HSE06 gives a substitutional scandium impurity at the silicon site in 3C-CSi (most stable configuration of each charge state) (remark: the spin is unsure; a charge isn't stable at this strain; not checked against measurements) a change in formation energy at -2% biaxial strain in the (001) plane in the most favourable orientation (charge +1, Fermi level at the valence band top) of 376 meV, a change in formation energy at +2% biaxial strain in the (001) plane in the most favourable orientation (charge +1, Fermi level at the valence band top) of -262 meV and a change in formation energy at -1% strain under uniaxial stress along [110] in the most favourable orientation (charge +1, Fermi level at the valence band top) of 152 meV.